Calculated properties

When an inhibitor layer of pentanenitrile (bound by BuCN + H* → C5H10N*) on amorphous HfO2 with 6.7 OH per nm² (1.19 nm² cell) is calculated with ωB97M-V//r2SCAN+rVV10 (remark: r2SCAN+rVV10 missed its lab check on layers' densities and losses; one patch of a glass that a learned potential made; this layer may not form), the saturation coverage, until sites run out or further molecules gain over 0.5 eV less than the first is 3.3 molecules per nm².
We ran scalar-relativistic CCSD(T) on an isolated neutral Au–Au atom pair (lowest-energy electronic solution found, head-on encounter, energy as E<sub>CM</sub>) (remark: not checked against measurements) and found that its distance of closest approach at 1 eV is 2.023 Å, its distance of closest approach at 3 eV is 1.938 Å, its distance of closest approach at 10 eV is 1.774 Å, its distance of closest approach at 30 eV is 1.564 Å, its distance of closest approach at 100 eV is 1.296 Å and its distance of closest approach at 300 eV is 1.042 Å.
When the gas-phase dissociative electron attachment e⁻ + BCl2(acac) → BCl2 + acac⁻ (acac: acetylacetonato) is calculated with PBE0-D3(BJ)//ωB97X-D3(BJ) (remark: not checked against measurements), the thermochemical threshold at 0 K is 2.95 eV.
We ran r2SCAN+rVV10 on the reaction B-O + HF → B-F + H-O of one molecule with one B-O bond in BPSG oxide with atomic ratios B/Si = 3/14 and P/Si = 2/14 (simulation cell Si<sub>28</sub>B<sub>6</sub>P<sub>4</sub>O<sub>75</sub>) (at one 1.35 Å bond picked for a low product, with the attacked B bonded to 3 O, and the leaving O to 1 B and 1 Si at an angle of 134° to the bond, with the molecule beside it, before it reacts) (remark: the glass is a bond-switching model) and found that its distance of the departing oxygen atom from the attacked boron atom is 1.35 Å, its B–F distance (attacked atom to the molecule's F) is 2.96 Å, its distance between the F of the molecule and the transferred H is 0.95 Å and its distance d(O–H) between the leaving and transferred atoms is 3.42 Å.
When a parallel BN bilayer along the Ab Bc → Ab Ca sliding path (biaxial strain of +2%, stacking sequence read from the bottom up, capital letters denote anions) is calculated with rev-vdW-DF2 (remark: the same calculation in r2SCAN+rVV10 missed its lab check; sensitive to the choice of valence shells), the shear soliton width (Frenkel-Kontorova model) is 6.70 nm.
When a •N=Si2 center near the interface of Si<sub>3</sub>N<sub>4</sub> on Si(001) (4.4 Å into the amorphous Si3N4 from interface 1, total charge 0, reaction: N• + H2 → N-H + H) is calculated with HSE06 (remark: one path at one site in one model; the products have a lower arrangement; not checked against measurements), the barrier height for the reverse reaction is 0.52 eV.
When the reaction CH3S* + H2 → MeSH + H* at a full inhibitor layer of methanethiol (bound by MeSH + OH* → CH3S* + H2O; 4.5 per nm²) on amorphous Al2O3 with 7.2 OH per nm² (1.11 nm² cell) is calculated with r2SCAN+rVV10 (remark: one patch of a glass that a learned potential made; the slab has a lower form), the Bader charge of the reacting Al atom at the transition state is 2.55 e and the Bader charge of the reacting S atom at the transition state is -0.47 e.
When the gas-phase dissociation Ta(SiMe3)F4 → TaF4 + SiMe3 is calculated with PBE0-D3(BJ)//ωB97X-D3(BJ) (remark: not checked against measurements), the D_0 is 2.47 eV.
When BH3 adsorbed on Mo(110) precovered with 8.9 Cl per nm² (1.12 nm² cell) is calculated with r2SCAN+rVV10//rev-vdW-DF2 (remark: the same calculation in rev-vdW-DF2 missed its lab check on clean surfaces; the layer rearranges into a higher form than its reference, and a lower one may exist), the energy of adsorption (negative = exothermic) is -1.46 eV and the change in E<sub>ads</sub> with respect to the pristine surface (positive = less strongly bound) is 1.72 eV.
We ran LAK on La substituting for Al in a stack of amorphous Al<sub>2</sub>O<sub>3</sub> sandwiched between Mo(110) electrodes, with 6.2 nm⁻² of excess O (N = 8.9×10¹³ cm⁻², a-Al<sub>2</sub>O<sub>3</sub> site coordinated to 5 O, 5.5 Å from the electrode's outermost plane at interface 1) (remark: one site in one model; the defect moves or rebonds away from this site; another charge is nearly as low) and found that its number of electrons transferred from the defect to the electrode (Bader) is -0.26 and its QTAIM atomic charge of La is 2.24 e.
We ran r²SCAN on fluorite CoSi2(211) with a flat, clean surface ((1×1) surface cell) (remark: not checked against measurements) and found that its interband reflection probability of electrons is 0.52.
We ran r²SCAN on an In atom (neighbours O at 2.10, 2.10, 2.12, 2.18 and 2.25 Å; H at 2.44 Å; nearest metal Ga at 3.25 Å; 2.44 Å from the defect) at interstitial H (charge 0; as H on metal; nearest metals Zn at 1.8 Å, In at 2.4 Å, Ga at 2.7 Å, In at 3.0 Å and Ga at 3.1 Å) in a-InGaZnO (In:Ga:Zn = 10:1:1) (remark: a learned potential made the glass; this form is never the stable one in HSE06) and found that its N<sub>s</sub>↑ − N<sub>s</sub>↓ in the atom's PAW sphere is -0.004 electrons, its n<sub>p</sub>↑ − n<sub>p</sub>↓ within the atomic PAW sphere is -0.004 electrons and its atomic d spin population ρ<sub>d</sub> within the PAW radius is 0.002 electrons.
We ran harmonic transition-state theory on rev-vdW-DF2 on the reaction CH2NCH2* → CH2N* + CH2* on Si-terminated NiSi2(111) (remark: this method missed its lab check on barriers) and found that its log10(k<sub>f</sub>/s⁻¹) at 200 °C is -0.4, its log10(k<sub>f</sub>/s⁻¹) at 300 °C is 2.2, its log10(k<sub>f</sub>/s⁻¹) at 400 °C is 4.1 and its log10 k<sub>b</sub> (s⁻¹ per site, unit coverages) at 300 °C is 3.6.
When an O atom (neighbours Ga at 1.87 Å (which has 4 O), Zn at 2.02 Å (4 O), Zn at 2.05 Å (4 O), Ga at 2.13 Å (4 O); 2.53 Å from the defect) at an O vacancy holding two H (charge 0; as two H on metals; the missing O was bonded to 2 In, 1 Ga and 1 Zn; nearest metals Ga at 1.7 Å, Zn at 2.1 Å, In at 2.5 Å, In at 2.8 Å and Ga at 2.9 Å) in amorphous InGaZnO<sub>4</sub> with a low mass density of 5.53 g cm⁻³ is calculated with r²SCAN (remark: such values missed their lab check; a learned potential made the glass; the sign means little, as η is near 1), the nuclear quadrupole coupling constant C_Q of ¹⁷O is 2.76 MHz and the quadrupolar asymmetry parameter η<sub>Q</sub> is 0.92.
We ran transition-state theory on PBEsol with r2SCAN+rVV10's prefactor on an individual Ti atom on the (110) surface of Cu (remark: the same calculation in r2SCAN+rVV10 missed its lab check on barriers; the adatom is metastable, as it's lower once it enters or rearranges the surface; the prefactor is assumed, and may be tenfold off; only a scale, as the barrier is under 3 kT) and found that its per-path rate constant for adatom exchange with a surface atom at 250 °C is 2.5e+11 s⁻¹ and its per-path rate constant for adatom exchange with a surface atom at 400 °C is 4.2e+11 s⁻¹.
We ran r2SCAN+rVV10 on a surface O atom (bonded to Si, and to Ru of the adsorbate; 0.3 Å below the adsorbate-free surface's top heavy atom) beside the adsorbed product of the step O-H* + Ru(EtCp)(dmpd) → O-Ru(dmpd)* + EtCpH (dmpd = 2,4-dimethylpentadienyl) on α-cristobalite SiO2(101) with 4.9 single silanols per nm² (coverage 0.61 per nm²) (remark: the product may have lower forms) and found that its r(O-Si) is 1.58 Å and its O–Ru bond length to the adsorbate is 2.00 Å.
When Mo(110) under a methylated silica monolayer that faces it with 4 methyl groups per Si8O12 cell (low-k dielectric model) is calculated with RPBE+D4 (remark: not checked against measurements; an idealized interface; its dispersion energy is unsure), the work of adhesion of the interface is 0.22 J m-2.
We ran PBEsol (partly with r2SCAN force constants) + T-matrix and Boltzmann transport on a C-on-Zn substitution (C<sub>Zn</sub>) in ZnO (zinc monoxide) (defect charge +2, C in a relaxed off-site position, scattering by free carriers excluded, 1e20 defects per cm³) (remark: the same calculation in r2SCAN missed its lab check on dopants that give free carriers; the defect's scattering is probably a little low; rough, as an atom is too loosely held to be harmonic) and found that its mean phonon-defect scattering rate at 1.5 THz (force-constant perturbation only) is 140 ns⁻¹, its mean phonon-defect scattering rate at 2 THz (force-constant perturbation only) is 99 ns⁻¹, its mean phonon-defect scattering rate at 3 THz (force-constant perturbation only) is 110 ns⁻¹ and its mean phonon-defect scattering rate at 4 THz (force-constant perturbation only) is 110 ns⁻¹.
We ran r2SCAN with half a core hole on an O atom (neighbours Ga at 1.85 Å (which has 4 O), Ga at 1.94 Å (4 O), Ga at 1.98 Å (4 O); 2.43 Å from the defect) at an O vacancy (charge +2; the missing O was bonded to 2 In and 1 Ga; nearest metals Ga at 2.0 Å, Ga at 2.4 Å, In at 2.4 Å, In at 3.0 Å and Ga at 3.0 Å) in a-InGaZnO (In:Ga:Zn = 1:3:2) (remark: such values missed their lab check; a learned potential made the glass; includes a lasting rearrangement of the glass) and found that its change in oxygen K-edge X-ray absorption onset energy from that of the same atom without the defect is 0.12 eV and its O K-edge absorption centroid shift relative to the same atom without the defect is -0.49 eV.
We ran transition-state theory on rev-vdW-DF2//r2SCAN+rVV10 on the reaction HfCp2Me2 → Hf(C5H5)2Me* + Me* (with one of the surface's OH pulled off it and onto the Hf in the product's settled form, so that the unit has no bond to the surface; HfCp2Me2 = bis(cyclopentadienyl)dimethylhafnium) on Cu<sub>2</sub>O(100) with bridging OH at an areal density of 5.6/nm², standing in for copper's native oxide (surface cell area 1.43 nm², p = 10 Pa) (remark: this method missed its lab check on sticking probabilities; a product has no bond to the surface, and might desorb; the product can fall back, so it assumes a further step that takes 1 s; with estimated vibrations) and found that its log10 of the net turnover frequency in s⁻¹ at 150 °C, neglecting competing reactions is -6.5, its log10 of the net turnover frequency in s⁻¹ at 250 °C, neglecting competing reactions is -5.8, its log10 of the net turnover frequency in s⁻¹ at 350 °C, neglecting competing reactions is -5.2 and its log10 of the net turnover frequency in s⁻¹ at 450 °C, neglecting competing reactions is -4.9.
When wurtzite AlN with Zn on 8.33% of the cation sites and Ti on 8.33% of the cation sites (stress-free, one quasi-random Al40Zn4Ti4N48 cell) is calculated with HSE06 (remark: the same calculation in r2SCAN+rVV10 missed its lab check), the basal-plane high-frequency permittivity ε<sub>∞</sub>,11, 3 ∥ c is 4.53 and the ion-clamped dielectric constant parallel to c is 4.86.
When an ordered monolayer of the amine C12H27N (R-NH2 → RNH2*, R = dodecyl) on bare anatase TiO2(101) (5.17 molecules per nm², 2 per cell) is calculated with rev-vdW-DF2 (remark: this kind of calculation missed its lab check; such tilts were far too large), the mean chain tilt from the substrate normal is 26 °.
When the reaction AlI2* + F* + HI(g) → AlI3* + HF(g) at a top Al atom (originally bonded to 5 F) on a-AlF<sub>3</sub> (surface area of 1.39 nm² per cell) is calculated with ωB97M-V//r2SCAN+rVV10 (remark: not checked against measurements; a state may be metastable; one site of one small amorphous model), the reaction energy of the ligand's uptake is 1.52 eV.
When the Li–H complex (Li<sub>Ga</sub>–H<sub>i</sub>) in GaN (gallium mononitride) (overall spin moment 1 μB when the defect charge is 0, 0 μB when it is -1) is calculated with DD-r2SCAN, the E(-/0) - E<sub>VBM</sub> is 0.83 eV and the E<sub>CBM</sub> - E(-/0) is 2.86 eV.
We ran r2SCAN+rVV10 on the removal of one surface atom as NH3(g) on originally pristine β-phase Si<sub>3</sub>N<sub>4</sub>(10-10) surface that has adsorbed 4.5 HF per square nanometer (surface area of 1.32 nm² per cell) (remark: not checked against measurements; a rebuilt layer, which a real surface needn't reach; an upper bound) and found that its removal energy of the most easily removed site found, with surface species providing any ligands is 6.95 eV.
We ran transition-state theory on rev-vdW-DF2//r2SCAN+rVV10 on the reaction [C4H9S]* + MoCl5 → Cl* + [C4H9S]MoCl4 at a full inhibitor layer of butanethiol (bound by BuSH → C4H9S* + H*; 5.1 per nm²), less one molecule per cell, on clean TiSi<sub>2</sub>(001) with the C54 structure (surface cell area 1.57 nm², p = 10 Pa) (remark: not checked against measurements; no saddle was found; the products lie above the transition state; the slab has a lower form; with estimated vibrations) and found that its log10 of the reactive sticking coefficient at 400 °C is -0.3.
We ran HISS on H interstitial near the Al<sub>2</sub>O<sub>3</sub>–Si(001) interface (0.2 Å into the Si from interface 2, the lower (001) face of Si against Al2O3, bonded to 1 O at charge +1, bonded to 1 Si at charge -1, Fermi level at the VBM of Si, against H2 molecules) (remark: one site in one model; not converged with the cell's size; its depth differs with its charge; not checked against measurements) and found that its formation energy for a defect charge of +1 is -0.22 eV.
When the gas-phase reaction CH3CHNC(CH3)NC(CH2)CH3 → CH3C(CH2)NCCH3 + CH3CHN is calculated with a collision-limit estimate on ωB97M(2)//PBE0-D3(BJ) with Lindemann falloff (remark: not checked against measurements), the log10 of the upper limit to the rate constant in s⁻¹ at 300 °C in 100 Pa of N<sub>2</sub> is -10.1.
When a single Ru adatom on graphene under 3% of biaxial tension is calculated with transition-state theory on rev-vdW-DF2 with r2SCAN+rVV10's prefactor (remark: the same calculation in r2SCAN+rVV10 missed its lab check on barriers), the per-path rate constant for hopping in the lowest-barrier direction at 25 °C is 5.8 s⁻¹, the per-path rate constant for hopping in the lowest-barrier direction at 100 °C is 1600 s⁻¹, the per-path rate constant for hopping in the lowest-barrier direction at 250 °C is 1e+06 s⁻¹ and the per-path rate constant for hopping in the lowest-barrier direction at 400 °C is 3.6e+07 s⁻¹.
When LiS<sub>6</sub>Ti<sub>3</sub> in P-3m1 (r2SCAN-relaxed structure) is calculated with PBEsol + Boltzmann transport with a constant mean free path (remark: the same calculation in r2SCAN missed its lab check; without dispersion, so weakly bound layers or chains may lie too far apart; so anisotropic that a polycrystal's value can lie far from the mean; numerically unsure, as it hardly conducts in one direction), the ordinary low-field Hall coefficient R<sub>H</sub> for B ∥ a at 295 K (negative for electrons) is -7.81 ×10⁻¹⁰ m³/C, the ordinary weak-field Hall coefficient at 295 K with the field along the c axis (negative for electron-like carriers) is -8.59 ×10⁻¹⁰ m³/C and the orientationally averaged weak-field ordinary Hall coefficient at 295 K is -8.07 ×10⁻¹⁰ m³/C.
We ran GGA-PBEsol on polar orthorhombic Hf<sub>0.5</sub>Zr<sub>0.5</sub>O<sub>2</sub> (space group 29) with cation-site Gd at 12.5% and compensating O vacancies on 3.12% of the O sublattice (fully relaxed, one Hf<sub>14</sub>Zr<sub>14</sub>Gd<sub>4</sub>O<sub>62</sub> special quasirandom structure (SQS), single-domain, x_1 along the long axis and x_3 along P, with P referenced to fluorite) (remark: not checked against measurements) and found that its d<sub>33</sub> is -1.4 pm/V, its d<sub>31</sub> is 2.7 pm/V, its d<sub>32</sub> is -3.4 pm/V, its d<sub>15</sub> is 4.6 pm/V, its d<sub>24</sub> is 11.3 pm/V and its substrate-clamped piezoelectric response d33,f along c is -1.77 pm/V.
When an isolated pair of neutral Zn and Pd atoms (lowest electronic state found, head-on collision, by centre-of-mass energy) is calculated with scalar-relativistic LDA (remark: not checked against measurements), the distance of closest approach at 1 eV is 1.788 Å, the distance of closest approach at 3 eV is 1.698 Å, the distance of closest approach at 10 eV is 1.533 Å, the distance of closest approach at 30 eV is 1.330 Å, the distance of closest approach at 100 eV is 1.079 Å and the distance of closest approach at 300 eV is 0.842 Å.